{"formula": "Zn4V2O9", "sg": "P21", "case": "Zn on V's site, site 2a at 0.14 0.17 0.0, in the growth that favours it most", "xc": "r²SCAN with HSE06 band edges", "defect formation energy ΔHD,q (q = 0, EF = EV) [eV]": 4.73, "defect formation energy ΔHD,q (q = -2, EF = EV) [eV]": 7.57, "defect formation energy ΔHD,q (q = -3, EF = EV) [eV]": 9.41}
{"formula": "BN", "sg": "F-43m", "case": "(110) surface, ending in BN over BN, from the bulk band edges", "xc": "DFT-r2SCAN", "ionization potential [eV]": 7.2}